Crystal, Space group, Case, Theory, Calculated electronic band gap [eV]
monoclinic In2Ga2BAs5, "Cm, monoclinic", "+2% uniaxial strain along [100], other dimensions held", HSE06 hybrid DFT, 0.72
trigonal TaSn3Se8, "P3m1, trigonal", -, HSE06 hybrid DFT, 0.00